Simulation summary

Crystal  Case  Functional  Remark  avg. ICOHP of intact Si–Ge/Si–Si back bonds, before modification, surface Si binding 1 added Br [eV]  Modified-surface average ICOHP of uncleaved back bonds to germanium and silicon, for surface silicon bound to 1 of the introduced bromine atoms [eV]
initially bare Si0.5Ge0.5(100), with buckled dimers (p(2×2)), after adsorbing 13.1 Br per nm²  1.23 nm² surface cell  r2SCAN+rVV10  a rebuilt layer, which a real surface needn't reach; from a provisional projection; one random arrangement of the alloy  -5.34  -5.41